Computed values

NNbTa(11-20) surface (P3m1) (7.7 Å thick film) was studied in rev-vdW-DF2, where its WF equals 3.93 eV.
Within HSE06+D3(BJ), an isolated sheet of germanium phosphide (GeP) is found to have a conduction band minimum below the vacuum level of 3.57 eV.
Within DFT-r2SCAN, AlAsIn<sub>3</sub>P<sub>2</sub>Sb (Ima2) is found to have an electron band mass of 0.07 mₑ.
Within DFT (LDA), an isolated sheet of SeTeW (Pnnm) (1-layer-thick film) is found to have an electron band mass of 0.36 mₑ.
α-iron(0 0 1) surface (9.9 Å thick film) was studied in PW91, where its electronic DOS in a window of about ±0.2 eV centered on the Fermi energy equals 1.189 states/eV per atom, its spin polarization around the Fermi energy equals -6.96 % and its largest atomic spin magnetic moment equals 2.922 μB.
The (001) surface of zabuyelite (Li2CO3) (C2/c) (5.8 Å film) was studied in RPBE, where its conduction band minimum below the vacuum level equals 1.01 eV.
SiSn (P6<sub>3</sub>/mmc) was studied in DFT-PBEsol, where its volume equals 22.0 A^3/atom.
B2 RuTi(1 1 0) surface (Pm-3m) (10.9 Å thick film) was studied in PBE+SOC, where its electronic DOS in a window of about ±0.2 eV centered on the Fermi energy equals 0.692 states/eV per atom.
A neutral selenium vacancy defect in Cd<sub>2</sub>SSe (P3m1) (36-atom cell, μ<sub>i</sub> = μ<sub>i</sub>(pure element)) was studied in DFT-PBE, where its defect formation enthalpy ΔH<sub>f</sub> equals 2.46 eV.
Within PET-OMAD-S (machine-learned potential), a neutral Si vacancy (site 3 of 4) in Si7C (P-4m2) (32-atom cell, C-rich) is found to have a defect formation enthalpy ΔH<sub>f</sub> of 2.63 eV.
Within DFT-PBE, CaF<sub>6</sub>MgRb<sub>2</sub> (Fm-3m) is found to have an electron band mass of 0.49 mₑ.
Within PBE+D3(BJ), a neutral antimony vacancy defect (next to 3 Ga and 1 In) in Ga<sub>2</sub>InSb<sub>3</sub> (P3m1) (24-atom cell, μ<sub>i</sub> = μ<sub>i</sub>(pure element)) (remark: doubtful: it includes the strain energy of another functional's geometry) is found to have a defect formation enthalpy ΔH<sub>f</sub> of 2.37 eV.
The (10-10) surface of wurtzite BP (P63mc) (11.0 Å film) was studied in SCAN, where its valence band maximum below the vacuum level equals 5.23 eV.
CdI2-type magnesium iodide was studied in GLLB-SC, where its calculated min. direct gap equals 6.320 eV.
Within DFT-PBEsol, S<sub>4</sub>TeZn<sub>5</sub> (I-4m2) is found to have a calculated band gap of 0.99 eV.
HfN<sub>2</sub>W(11-20) surface (P-6m2) (5.8 Å thick film) was studied in DFT-PBEsol, where its mean NN distance equals 2.079 angstrom, its distance between the top and bottom atomic planes of the slab equals 4.503 angstrom and its shortest interatomic distance equals 1.994 angstrom.
Within DFT-PBEsol, AlN<sub>2</sub>Y (R-3m) is found to have a calculated band gap of 0.61 eV.
The (11-20) surface of InAl2Sb3 (P3m1) (9.0 Å film) was studied in PBEsol+D3, where its valence band maximum below the vacuum level equals 4.70 eV.
A tellurium-on-selenium substitution in SSeZr (Imma) (sublattice concentration 1/8) was studied in DFT-r2SCAN, where its a equals 7.496 angstrom, its b equals 7.735 angstrom, its lattice parameter c equals 10.60 angstrom, its average distance from the dopant site to its 3 nearest neighbors equals 2.907 angstrom and its ΔV<sub>atom</sub>/V<sub>atom</sub> equals 1.440 %.
Within DFT (LDA), N<sub>3</sub>Ta<sub>2</sub>V(10-11) surface (P-62m) (7.2 Å thick film) is found to have an electronic DOS in a window of about ±0.2 eV centered on the Fermi energy of 0.518 states/eV per atom.
A sheet of Sn2Pt2S4TeSe3 was studied in LAK (remark: doubtful), where its conduction band minimum below the vacuum level equals 4.73 eV.
defect chalcopyrite CdAl2Se4 (I-4) was studied in PBEsol+D3, where its formation energy equals -0.78 eV/atom.
A neutral N interstitial in ScGaAlN3 (P3m1) (36-atom cell) was studied in DFT-PBE, where its maximum host-atom displacement equals 0.720 angstrom.
Al<sub>2</sub>AsBP<sub>2</sub>(1 0 0) surface (Imm2) (9.2 Å thick film) was studied in DFT-PBEsol, where its valence band maximum below the vacuum level equals 5.55 eV.
Within DFT (LDA), neutral antisite platinum on the yttrium sublattice in cubic Laves phase Pt<sub>2</sub>Y (simulation box of 24 atoms) is found to have an electronic DOS in a window of about ±0.4 eV centered on the Fermi energy of 0.580 states/eV per atom.
Within PBE+D3(BJ), a neutral Se vacancy (site 2 of 2) in Mo2SSe2Te (P3m1) (24-atom cell) is found to have an average outward relaxation of the first-neighbor shell around the defect of -0.022 angstrom and a maximum host-atom displacement of 0.039 angstrom.
C<sub>2</sub>SiSn(11-20) surface (R3m) (10.0 Å thick film) was studied in DFT-r2SCAN, where its conduction band minimum below the vacuum level equals 4.55 eV.
Within DFT-r2SCAN, Nb2W2CN3 (Pm) is found to have an a of 5.705 angstrom, a b of 2.922 angstrom and a lattice parameter c of 5.818 angstrom.
A neutral hafnium vacancy defect in Co<sub>7</sub>Ge<sub>6</sub>Hf<sub>4</sub> (Im-3m) (34-atom cell, μ<sub>i</sub> = μ<sub>i</sub>(pure element)) was studied in AM05 (remark: doubtful: it includes the strain energy of another functional's geometry), where its defect formation enthalpy ΔH<sub>f</sub> equals 3.43 eV.
Within AM05, a lithium-on-lead substitution (site 6 of 6) in Pb<sub>6</sub>SSe<sub>3</sub>Te<sub>2</sub> (P3m1) (sublattice concentration 1/18) (remark: doubtful: it includes the strain energy of another functional's geometry) is found to have a substitution energy of -0.37 eV.
A niobium-on-tin substitution (site 2 of 2) in GeO<sub>8</sub>SiSn<sub>2</sub> (Cmm2) (sublattice concentration 1/8) was studied in DFT-PBEsol, where its net spin magnetization integrated over the cell equals 0.926 μB.
Within DFT-PBE, a neutral selenium vacancy defect in Hf<sub>2</sub>S<sub>3</sub>Se (P3m1) (24-atom cell, μ<sub>i</sub> = μ<sub>i</sub>(pure element)) (remark: doubtful: it includes the strain energy of another functional's geometry) is found to have a defect formation enthalpy ΔH<sub>f</sub> of 3.39 eV.